{"formula": "Co₃GaAl₂", "sg": "P4/mmm, No. 123", "xc": "GGA-PBEsol", "B_0 [GPa]": 197}
{"formula": "PdPtCl₆", "sg": "R3̄, No. 148", "xc": "GGA-PBEsol", "B_0 [GPa]": 39}
{"formula": "Zr₃Ti₃Ge₂As", "sg": "P6̄2m, No. 189", "xc": "GGA-PBEsol", "B_0 [GPa]": 146}
{"formula": "ScPtGa", "sg": "P-62m", "xc": "PET-MAD-S 1.6 (machine-learned potential)", "B_0 [GPa]": 119}